According to r²SCAN+rVV10//rev-vdW-DF2, SiI3N(C(CH3)(NCH(CH3)2))(CH(CH3)2) adsorbed on the (111) surface of NiSi terminated by both Ni and Si (remark: the same calculation in rev-vdW-DF2 missed its lab check on binding energies; a lower, chelated state may have been missed) has a harmonic free energy of adsorption at 10 Pa (200 °C) of 0.72 eV, a harmonic free energy of adsorption at 10 Pa (300 °C) of 1.05 eV and a harmonic free energy of adsorption at 10 Pa (400 °C) of 1.38 eV. At the HSE06 on r²SCAN geometries level, an O atom (of a hydroxyl; neighbours In at 2.19 Å (which has 5 O), In at 2.19 Å (6 O), In at 2.30 Å (5 O); H at 0.974 Å; 0.97 Å from the defect) at an O vacancy holding two H (charge +2; as one H on metal and a hydroxyl; the missing O was bonded to 2 In and 1 Zn; nearest metals In at 2.1 Å, Zn at 2.1 Å, In at 2.2 Å, Ga at 2.9 Å and Zn at 3.4 Å) in amorphous InGaZnO4 (cooled at 3 K/ps) (remark: such values missed their lab check; a learned potential made the glass) shows a quadrupole coupling C_Q of ¹⁷O of -5.61 MHz and a field-gradient asymmetry η of 0.25.